DFT results

compound	space group	case	theory	result
Ge$_2$SeTe	No. 8	Bi atom occupying a Te lattice site (BiTe), doped with 11.1% Bi, biaxially strained by -1% in the (010) plane ({11-20} in parent hexagonal indices)	vdW-DF-cx	calculated widest band gap in the vicinity of the Fermi level 0.246 eV; calculated highest occupied to lowest unoccupied eigenvalue gap 0.000 eV
Zn$_6$S$_5$Se	No. 156	neutral S-site vacancy (VS) (site 2 of 5), periodic cell with 36 atoms	GGA-PBEsol	mean radial displacement of the defect's first coordination shell (positive outward) -0.262 Å; max. displacement of host atoms 0.530 Å
orthorhombic WP	-	neutral W-site vacancy (VW), periodic cell with 32 atoms	GGA-PBE	N(E) within ~0.4 eV of E$_F$ 0.471 states/eV per atom
ScYN$_2$	-	(11$\bar{2}$0)-oriented film, ≈8 Å thick, Sc → Bi substitution at the outermost Sc sites	GGA-PBEsol	mean nearest-neighbor separation 2.168 Å; thickness excluding van der Waals radii 6.015 Å; nearest-neighbor distance between a substituted site and the rest of the film 2.260 Å
TaTiSi$_2$(010)	No. 26	film 10.0 angstroms in thickness	PET-OMat-S (machine-learned potential)	specific surface energy 2.45 J m-2
TaNbN$_2$(10$\bar{1}$0)	No. 164	film 7.5 angstroms in thickness	WC	calculated band gap 0.00 eV
MoPt$_2$Si$_3$	No. 26	Ga atom occupying a Si lattice site (GaSi) (next to 1 Mo, 5 Pt and 2 Si), 1 out of 12	GGA-PBEsol	lattice parameter a 3.484 Å; lattice constant b 9.185 Å; cell length c 5.475 Å; mean distance between the dopant and its 8 nearest neighbours 2.624 Å; lattice volume change on a per-atom basis 0.508 %
TiW(001)	No. 11	film 5.1 angstroms in thickness	r²SCAN	N(E) within ~0.2 eV of E$_F$ 1.665 states/eV per atom